DFT results

formula & space group & system & method & result \\
\hline
GeS$_5$TeZr$_2$ & Cm & - & r2SCAN+rVV10 & Ge–neighbour distance averaged over the 6 closest atoms 2.686 Å; Zr–neighbour distance averaged over the 6 closest atoms 2.643 Å \\
V3TaRu2 & P4/mmm & - & r2SCAN+SOC & calculated E$_g$ 0.00 eV \\
Ba$_2$H$_7$Mn & Cm & - & WC & heat of formation -0.42 eV/atom \\
MgHg3Te4 & P-43m & - & MACE-MPA-0 (machine-learned potential) & maximum zone-centre vibrational frequency of the computational cell 213.7 cm-1 \\
AlPO2S2 & P1 & - & EV93 & hole eff. mass (directional harmonic avg.) 1.611 mₑ \\
AlTaTi & P6$_3$/mmc & - & SCAN+rVV10 & density of electronic states g(E) within roughly 0.2 eV on either side of the Fermi level 0.385 states/eV per atom \\
GeNbRh & F$\bar{4}$3m & +1.5% uniaxial strain along [110] & DFT-LDA & calculated direct band gap 0.881 eV \\
ordered Sn$_{0.5}$Ge$_{0.5}$ & Pmma & at 4 GPa & PET-OMat-S (machine-learned potential) & volume 27.9 Å3/atom \\